We ran r2SCAN meta-GGA on Mg4W3TeO16 [C2] and found that its ΔEf is -2.47 eV/atom.
When a free-standing 2D crystal of zirconium tin selenide (ZrSnSe4) [P21/m] (1L) is calculated with rVV10, the ΔEf is -0.68 eV/atom.
When GeSi2 [P21/m] is calculated with SevenNet-0 (machine-learned potential), the ΔEf is -0.01 eV/atom.
We ran r2SCAN meta-GGA on melilite-type Ba2MgGe2O7 and found that its ΔEf is -2.60 eV/atom.